We ran SCAN on Ag (Fm-3m) and found that its electronic density of states near the Fermi level (within about 0.2 eV) is 0.252 states/eV per atom and its Fermi velocity averaged over the Fermi surface is 14.82 10⁵ m/s.
We ran PET-MAD-S 1.6 (machine-learned potential) on OsSe₂ (Pnnm) (remark: without LO-TO splitting) and found that its top zone-centre optical mode is 318 cm⁻¹.